r2SCAN gives NiSi (Pnma) (MnP-type structure, axes b < a < c, in uniaxial strain normal to (001), lateral lattice held) a dilatation at 1.2% applied strain in tension of 1.2 %, a dilatation at 3% applied strain in tension of 3.0 %, a dilatation at 6% applied strain in tension of 6.0 % and a dilatation at 9% applied strain in tension of 9.0 %.